Formula	Symmetry	System	Functional	Remark	Result
Ga2(SeO4)3	R-3, rhombohedral	-	r²SCAN	-	electron occupation of the 4s subshell per gallium atom 0.5; Ga 4s-band center vs. VBM (occupied states) -7.31 eV; electron occupation of the 4p subshell per gallium atom 0.8; Ga 4p-band center vs. VBM (occupied states) -5.20 eV; electron occupation of the 4p subshell per selenium atom 1.4; Se 4p-band center vs. VBM (occupied states) -5.36 eV
LiMoOsAl	F-43m	-	HSE	-	computed Eg^SOC 0.00 eV
KYPo2	R-3m, rhombohedral	-	r2SCAN with spin–orbit coupling	-	SOC-corrected r2SCAN band gap 0.59 eV
Fe3NbV2(PO4)6	R3, rhombohedral	-	r2SCAN+U shifted to the HSE06 gap	-	computed onset–gap separation (E_onset − E_gap) 0.15 eV; direct absorption onset at α = 10 μm⁻¹ 1.87 eV; direct absorption coefficient at 589 nm 0.59 per μm; ideal solar conversion efficiency of a 0.5 micron thick PV cell without phonon-assisted absorption 21.2 %
SrYAuTe2S	Cmcm	-	r2SCAN+rVV10	-	a-axis electron effective mass 0.38 m0; electron effective mass me* along the c direction 0.84 m0; electron mass parallel to the b-axis 1.1 m0
Sr2Al3Si	R-3m, rhombohedral	-	r²SCAN	-	C_abs/V of a small sphere in water (400–700 nm) 16 μm²/μm³; C_abs/V of a small sphere in water (700–1350 nm) 4.3 μm²/μm³
Mg2Pd3Ag	P-3m1, trigonal	-	r²SCAN	-	mean ε2 over 800–2500 nm (interband only, no Drude term) 33
Na2CeNpBr8	P-1, triclinic	-	HSE	-	computed E_gap 3.36 eV
SrY3Pt8	P3m1, trigonal	-	r²SCAN	-	electric field gradient Vzz at Sr 0.06 ×10²¹ V/m²; EFG asymmetry parameter η at the Sr site 0.00; magnitude of CQ(Sr) 0.458 MHz; maximum strontium nuclear quadrupole resonance (NQR) frequency 0.076 MHz
MnCrTiO6	P42nm, tetragonal	-	r2SCAN+U	-	magnetization M 0.56 Bohr magnetons per atom
Sc2C	Cmcm	-	r²SCAN	elastically unstable	single-crystal elastic constant C44 77.6 GPa; single-crystal elastic constant C55 56.3 GPa; single-crystal elastic constant C66 -38.4 GPa
GaSnAsO6	P-31c, trigonal	-	r2SCAN shifted to the HSE06 gap	-	long-wavelength limit of the optical refractive index n∞ 1.96; ε∞ 3.86; index of refraction n for 589 nm light 2.00; Δn (long-wavelength limit) 0.036; birefringence (λ = 589 nm) 0.030; V-number 31
TiNi3	P63/mmc, hexagonal	-	r²SCAN	-	unscreened Drude plasma energy 2.26 eV; unscreened plasma energy (minimum over polarisation directions) 2.08 eV; energy of the lowest-lying plasmon 11.50 eV; solar absorptance at zero transmittance 37 %; visible light transmittance of a 10 nm film 9 %; spectral width of the indefinite-permittivity range 0.00 eV
Mn4GeC2As	P-6m2, hexagonal	-	r²SCAN	-	minimum manganese–carbon bond distance d_min 2.02 Å; minimum manganese–arsenic bond distance d_min 2.53 Å; minimum manganese–germanium bond distance d_min 2.58 Å
Ba6Sr2RhAu	Fm-3m	-	r²SCAN	-	E_form -0.26 eV atom⁻¹
Mn2TiS6	C2/m, monoclinic	-	r2SCAN+rVV10	-	single-crystal elastic constant C46 23.1 GPa
CsTlZnI4	P21/m, monoclinic	-	r2SCAN+rVV10	-	electric field gradient Vzz at Cs 3.16 ×10²¹ V/m²; EFG asymmetry parameter η at the Cs site 0.50; magnitude of CQ(Cs) 0.262 MHz; maximum cesium nuclear quadrupole resonance (NQR) frequency 0.055 MHz; electric field gradient Vzz at Tl 7.19 ×10²¹ V/m²; EFG asymmetry parameter η at the Tl site 0.60
Sc6Ni5Ru	Cmmm	99Ru Mössbauer spectrum	r²SCAN	-	Ru Mössbauer isomer shift with respect to ruthenium metal 0.11 mm/s; Ru quadrupole interaction eQV_zz -0.07 mm/s; electric field gradient Vzz at Ru -0.92 ×10²¹ V/m²; EFG asymmetry parameter η at the Ru site 0.07
KTaWO6	Ima2, orthorhombic	-	r2SCAN with spin–orbit coupling	-	spin splitting ΔEVB 2 meV; α (VB spin splitting) 0.06 eV Å; spin-orbit-induced spin splitting in the conduction band 15 meV; k-linear conduction-band spin-splitting coefficient 0.20 eV Å
Bi14O20(SeO4)	P1, triclinic	-	r2SCAN shifted to the HSE06 gap	-	direct absorption onset at α = 1 μm⁻¹ 3.97 eV; computed onset–gap separation (E_onset − E_gap) 0.13 eV; direct absorption onset at α = 10 μm⁻¹ 4.20 eV; direct absorption coefficient at 589 nm 0.00 per μm; ideal solar conversion efficiency of a 0.5 micron thick PV cell without phonon-assisted absorption 0.1 %
CrNi3Rh12	P4/mmm, tetragonal	-	r²SCAN	-	average Bader volume of Cr 9.4 Å^3; average Bader volume of Ni 10.4 Å^3; average Bader volume of Rh 14.3 Å^3
Na3TeO3F3	R3, rhombohedral	-	r2SCAN shifted to the HSE06 gap	-	direct absorption onset at α = 1 μm⁻¹ 4.63 eV; computed onset–gap separation (E_onset − E_gap) 0.07 eV; direct absorption onset at α = 10 μm⁻¹ 5.42 eV; direct absorption coefficient at 589 nm 0.00 per μm; ideal solar conversion efficiency of a 0.5 micron thick PV cell without phonon-assisted absorption 0.0 %
KNb(PO4)2	C2/c	-	r²SCAN	-	effective mass of electrons at an angle of 15° to the normal of the (100) plane 1.9 m0; electron mass parallel to the b-axis 2.0 m0; me* (15° from [001]) 5.1 m0
uvarovite (Ca3Cr2Si3O12)	-	-	r2SCAN+U	-	highest spin moment in any atom-centred sphere 2.46 μB; splitting between spin-up and spin-down bands averaged over the top 1 eV of filled states 0.002 eV; average spin splitting within 1 eV above the conduction band minimum 0.001 eV; energy of the most stable non-altermagnetic spin configuration with respect to the most stable altermagnetic one 0.7 meV per magnetic atom